Calculated properties

crystal & symmetry & system & functional & remark & result \\
\hline
Pb4MgS5 & R-3m, no. 166 & at 2 GPa & PET-MAD-S 1.6 (machine-learned potential) & - & lowest optical phonon at the zone centre (negative if imaginary) 35.26 cm⁻¹ \\
Cd3S2Te & Imm2, no. 44 & - & GGA-PBEsol & - & theoretical band gap 0.47 eV \\
Fe4Co5 & I4/mmm, no. 139 & - & MACE-MPA-0 (machine-learned potential) & - & formation energy 0.03 eV/atom \\
Pb2CdSnSe4 & R-3m, no. 166 & - & r²SCAN & without LO-TO splitting & highest zone-center phonon 159 cm-1 \\
MgAs4O8 & P-1 & - & GGA-PBEsol & - & lowest optical phonon at the zone centre (negative if imaginary) -139.1 cm⁻¹; mean electronic relative permittivity 4.329; long-wavelength refractive index (mean over directions) 2.081 \\
Zr2CN & Pmma, no. 51 & - & BEEF-vdW & - & formation energy -1.19 eV/atom \\
TaRhCu4 & F-43m, no. 216 & - & BLYP & - & volume 13.5 Å³/atom \\
tungstenite (tungsten disulphide) & P63/mmc, no. 194 & +2.25% shear strain between [11-20] and [0001] & HSE06+D3 & - & lowest optical phonon at the zone centre (negative if imaginary) 19.95 cm⁻¹ \\